G0W0 from r2SCAN + r2SCAN+rVV10 relaxation energies gives a Re-on-Mo substitution in molybdenite (molybdenum disulphide) (space group P63/mmc, hexagonal) (remark: spin-orbit coupling matters here, and is left out; less sure for a partly filled d or f shell; a charge may not be stable; a doubtful quasiparticle; not converged with the cell's size; not checked against measurements) an acceptor level (0/-) above Ev of 1.48 eV.